DFT results

Formula	Symmetry	Method	Remark	ΔE$_{f}$ [eV/atom]
LaZrPd$_{2}$Sb$_{2}$	P-3m1	hybrid DFT (HSE06)	-	-1.16
LiLuS2	P-3m1	DFT-PBEsol	-	-1.83
CaCuAgSi$_{2}$	I-4m2	DFT (r2SCAN)	-	-0.33
LaRuSn	P4/nmm	hybrid DFT (HSE06)	-	-0.67
BeHgS$_{2}$	P-4m2	hybrid DFT (HSE06)	doubtful: it includes the strain energy of another functional's geometry	-0.60
TlGa$_{3}$Al$_{2}$P$_{6}$	P3m1	DFT (r2SCAN)	-	-0.45
HfRuN$_{2}$	Pmma	hybrid DFT (HSE06)	doubtful: it includes the strain energy of another functional's geometry	-0.56
Mn$_{2}$PtNi$_{9}$	P-3m1	hybrid DFT (HSE06)	-	-0.25
Cd$_{3}$Pt$_{4}$Zn	I4/mmm	r²SCAN+SOC	-	-0.39
Ti$_{6}$SnTe$_{2}$	P-62m	DFT-PBEsol	-	-0.40
Sn$_{3}$PbCl$_{4}$I$_{4}$	P1	r²SCAN+rVV10	-	-1.04
BaCaSn$_{2}$Te$_{4}$	P2/m	DFT (r2SCAN)	-	-1.07
LiAg2NbSe4	P-42m	hybrid DFT (HSE06)	-	-0.76
CaCuGe	P4/nmm	PET-OMat-S (machine-learned potential)	-	-0.45
monoclinic wolframite scandium orthoniobate	-	DFT (LDA)	-	-3.50
BaAl2SnO6	R-3	DFT (r2SCAN)	-	-2.81
TiNb2Sb	P42/mmc	DFT-PBEsol	-	-0.35
SnPtS$_{2}$Se$_{2}$	Imm2	rev-vdW-DF2	-	-0.41
Ba$_{2}$CdSeO$_{6}$	Fm-3m	hybrid DFT (HSE06)	-	-1.77
SrGeNb$_{2}$O$_{8}$	C2/m	DFT (r2SCAN)	-	-2.66
LaYAuPd	F-43m	vdW-DF-C09	doubtful: it includes the strain energy of another functional's geometry	-0.76
HfIn3N4	Pm-3m	MACE-MPA-0 (machine-learned potential)	-	-0.14
Pb$_{2}$Zn$_{2}$Se$_{3}$Te	R3m	DFT-PBEsol	-	-0.37
Zn$_{4}$CdS$_{2}$Te$_{3}$	Cm	DFT-PBEsol	-	-0.52